First-principles data

| formula | symmetry | functional | result |
|---|---|---|---|
| germanium(II) sulfide | No. 83 | r²SCAN+rVV10 | electrons per atom (filled shells, Ge 4s) 1.7; band centre from the valence band top (filled shells, Ge 4s) -6.82 eV; electrons per atom (filled shells, Ge 4p) 2.0; electrons per atom (filled shells, S 3p) 4.4; band centre from the valence band top (filled shells, S 3p) -3.32 eV |
| CsCdCmTe3 | Cmcm | r²SCAN+rVV10 | electrons per atom (filled shells, Cs 5p) 6.0; band centre from the valence band top (filled shells, Cs 5p) -8.41 eV; electrons per atom (filled shells, Cd 4d) 10; band centre from the valence band top (filled shells, Cd 4d) -8.47 eV; electrons per atom (filled shells, Cm 6d) 2.0; electrons per atom (filled shells, Cm 5f) 7.2 |